Simulation summary

zinc-blende HfC in F-43m / DFT-PBE / formation energy from the elements: -0.37 eV atom⁻¹; vs experiment: HfC (NaCl type, Fm-3m): formation enthalpy = -219 kJ/mol, or -1.13 eV/atom
AlGa2In2As5 in Cm, No. 8, +1.5% uniaxial strain along [001] / DFT-r2SCAN / strain energy Es: 1.236 meV per atom / uniaxial stress σ (positive in tension): 1.075 GPa
AlTlF4 in I4/mcm, No. 140, -0.75% biaxial strain in the (110) plane / PW91 / computed Eg: 4.18 eV
TaNbSb2 in Imm2, +1.6% biaxial strain in the (100) plane / PET-OMAD-S (machine-learned potential) / V/N: 21.0 Å^3/atom
PBr3 in P6_3, No. 173 / GLLB-SC (remark: doubtful) / electron effective mass: 1.21 m₀
NbZrC2 in R-3m, No. 166 / DFT-PBE / V/N: 12.0 Å^3/atom
GaAlS3 in Cc, -0.75% biaxial strain in the (001) plane / DFT-PBE / electron effective mass: 0.39 m₀
Cd2SeTe in R3m, No. 160, +2% biaxial strain in the (0001) plane / DFT-PBEsol / cell parameter a: 4.540 Å / cell length c: 21.43 Å / mass density: 5.620 g/cm^3 / nearest-neighbor distance averaged over all atoms: 2.698 Å / shortest center-to-vertex distance in the Cd coordination polyhedron: 2.640 Å / longest Cd bond length in the first coordination shell: 2.815 Å